DFT results

crystal & space group & functional & magnetic moment per atom [Bohr magnetons per atom] \\
\hline
C10H24CoN2O16S2 & P-1 & r²SCAN+U+rVV10 & 0.05 \\
RhPt6Sb & P4/mmm & DFT-r2SCAN & 0.00 \\
Gd4Co3Ga16 & P4/mmm & DFT-r2SCAN & 0.00 \\
HfTiMoCo & F-43m & DFT-r2SCAN & 0.00 \\